{"formula": "one Cd atom on a free-standing octahedral (1T) HfSe2 monolayer missing one Se atom from the upper face and a nearest Se atom from the lower face", "case": "saddle-point geometry for through-sheet diffusion", "xc": "r²SCAN+rVV10", "ΔE_def(sheet) [eV]": 0.45}